First-principles data

[evGW0@r²SCAN] O9 Si4 Sn1 (space group C2, no. 5), at a pressure of 3 GPa: theoretical smallest direct gap = 5.586 eV